Calculated properties

Within B3LYP-D4/C-PCM with no outer waters, aqueous HCl (singlet) is found to have a harmonic wavenumber of 2854 cm-1.
Within rev-vdW-DF2, the band of the bend of OH bonded to Mo and Si (one mode per cell) at the reacting site after the step Mo(CO)6 → Mo(CO)5* + CO on α-cristobalite SiO2(101) with 4.9 single silanols per nm² (1.6 nm² cell) (remark: such values missed their lab check in r2SCAN+rVV10; the product may have lower forms) is found to have a harmonic wavenumber of 1129 cm-1.
Within ωB97X-D3(BJ), gaseous Te(OH) (name: hydroxotellurium) is found to have a harmonic wavenumber (mode 1 of 3 in ascending order) of 658 cm-1, a harmonic wavenumber (mode 2 of 3 in ascending order) of 1010 cm-1 and a harmonic wavenumber (mode 3 of 3 in ascending order) of 3865 cm-1.
The band of the antisymmetric Ge-H stretch of GeH3 bonded to Si (one mode per cell) at the reacting site before the step GeH3* → GeH* + H2(g) (at two bonded surface atoms (Si-GeH3 and Si-H)) on Si(110) with adsorbed H covering the rest of the surface (simulation cell of 1.3 nm²) was studied in PBEsol, where its harmonic wavenumber equals 2070 cm-1.
The band of the bend of OH bonded to two Zr (one mode per cell) at the reacting site before the step O-H* + SiMe3(NMe2) → O-SiMe3* + HNMe2 on hydroxylated monoclinic ZrO2(-111), with 4.5 bridging OH per nm² (1.3 nm² cell) was studied in r2SCAN+rVV10 (remark: such values missed their lab check in r2SCAN+rVV10), where its harmonic wavenumber equals 767 cm-1 and its harmonic wavenumber with D in place of H equals 568 cm-1.
gaseous YCl2I⁻ (doublet, anion of: dichloroiodoyttrium) was studied in ωB97X-D3(BJ), where its harmonic wavenumber (mode 1 of 6 in ascending order) equals 42 cm-1, its harmonic wavenumber (mode 2 of 6 in ascending order) equals 54 cm-1, its harmonic wavenumber (mode 3 of 6 in ascending order) equals 69 cm-1, its harmonic wavenumber (mode 4 of 6 in ascending order) equals 186 cm-1, its harmonic wavenumber (mode 5 of 6 in ascending order) equals 311 cm-1 and its harmonic wavenumber (mode 6 of 6 in ascending order) equals 330 cm-1.
Within r2SCAN+rVV10, the band of the rock of CH3 bonded to N (mixed with the rock of CH3 bonded to C; the highest in wavenumber of 3 such; 3 modes per cell) at the reacting site after the step N-H* + Hf(NEtMe)4 → N-Hf(NEtMe)3* + HNEtMe on AlN(10-10) fully covered with Al–NH2 and N–H groups (one adsorbate per top-layer Al or N) (simulation cell of 0.9 nm²) (remark: noisy force constants; the product may have lower forms) is found to have a harmonic wavenumber (intensity-weighted mean) of 1233 cm-1.
Within PBEsol, the band of the O-H stretch of OH bonded to three Al (7 modes per cell) on chlorinated α-Al2O3(0001), with 5.1 terminal Cl and 5.1 bridging OH per nm² (simulation cell of 1.4 nm²) (remark: such values missed their lab check in r2SCAN+rVV10) is found to have a harmonic wavenumber (intensity-weighted mean) of 3478 cm-1.
Within ωB97X-D3(BJ), gaseous MnO3⁻ (singlet, anion of: manganese trioxide) is found to have a harmonic wavenumber (mode 1 of 6 in ascending order) of 197 cm-1, a harmonic wavenumber (mode 2 of 6 in ascending order) of 359 cm-1, a harmonic wavenumber (mode 3 of 6 in ascending order) of 360 cm-1, a harmonic wavenumber (mode 4 of 6 in ascending order) of 981 cm-1, a harmonic wavenumber (mode 5 of 6 in ascending order) of 1034 cm-1 and a harmonic wavenumber (mode 6 of 6 in ascending order) of 1038 cm-1.
A Si–Li defect pair (Si_Ga–Li_Ga) in wurtzite gallium nitride (P63mc) (charge -1, Cs symmetry, local vibrational mode: the 3rd highest of 5 found about its light atoms) was studied in RPBE at r2SCAN's lattice (remark: further local modes may be missing; may lie within the host's longitudinal optical band), where its harmonic wavenumber equals 752 cm-1.
The band of the N-H stretch of weakly hydrogen-bonded NH bonded to two Si (9 modes per cell) on β-Si3N4(0001) with NH2 and NH coverages of 6.0 and 6.0 nm⁻² (simulation cell of 1.5 nm²) was studied in rev-vdW-DF2 (remark: such values missed their lab check in r2SCAN+rVV10), where its harmonic wavenumber (intensity-weighted mean) equals 3260 cm-1.
gaseous MoH2F (name: fluorodihydridomolybdenum) was studied in ωB97X-D3(BJ), where its harmonic wavenumber (mode 1 of 6 in ascending order) equals 307 cm-1, its harmonic wavenumber (mode 2 of 6 in ascending order) equals 463 cm-1, its harmonic wavenumber (mode 3 of 6 in ascending order) equals 615 cm-1, its harmonic wavenumber (mode 4 of 6 in ascending order) equals 687 cm-1, its harmonic wavenumber (mode 5 of 6 in ascending order) equals 1903 cm-1 and its harmonic wavenumber (mode 6 of 6 in ascending order) equals 1933 cm-1.
Within r2SCAN+rVV10, a gain peak (mostly the bend of CH bonded to two C; the 2nd highest in wavenumber of 3 such) in the infrared difference spectrum (after less before, reacting groups only, field normal to the surface, 20 cm-1 line width) of the step OH* + aniline → NHPh* + H2O on hydroxylated monoclinic HfO2(-111) slab carrying 2.3 bridging and 2.3 terminal OH groups per square nanometer (simulation cell of 1.3 nm²) (remark: such values missed their lab check in r2SCAN+rVV10; the product may have lower forms) is found to have a harmonic wavenumber of 1475 cm-1.
Within r2SCAN+rVV10, the band of the Si-H stretch of SiH bonded to three C (the higher in wavenumber of 2 such; 2 modes per cell) at the reacting site after the step SiH4(g) → SiH3* + H* (at two bonded surface atoms (bare Si and bare C)) on otherwise H-saturated 4H-SiC(11-20) surface (simulation cell of 1.1 nm²) (remark: the product may have lower forms) is found to have a harmonic wavenumber (intensity-weighted mean) of 2226 cm-1, an anharmonic wavenumber (Morse estimate) of 2150 cm-1 and a harmonic wavenumber with D in place of H of 1599 cm-1.
Within ωB97X-D3(BJ), gaseous RuH2 (name: ruthenium dihydride) is found to have a harmonic wavenumber (mode 1 of 3 in ascending order) of 676 cm-1, a harmonic wavenumber (mode 2 of 3 in ascending order) of 2060 cm-1 and a harmonic wavenumber (mode 3 of 3 in ascending order) of 2150 cm-1.
Within PBEsol at r2SCAN's lattice, a H–N defect pair (H_i–N_O) in c-indium oxide (charge 0, C1 symmetry, local vibrational mode: the highest of 4, mainly a stretch of N-H) is found to have a harmonic wavenumber of 3169 cm-1.